LAK on r²SCAN geometries predicts that an In atom (bonded to 4 O; 3.37 Å from the defect) at interstitial H (charge -1; as H on metal; nearest metals Zn at 1.7 Å, Zn at 1.8 Å, In at 3.1 Å, In at 3.4 Å and Zn at 3.7 Å) in low-density a-InGaZnO4 (ρ = 5.24 g/cm³) (remark: such values missed their lab check, which had only other elements; a learned potential made the glass; the structure isn't a minimum in HSE06; usually not the lowest form at this charge; includes a lasting rearrangement of the glass) has an indium-115 quadrupolar coupling C_Q of -329 MHz.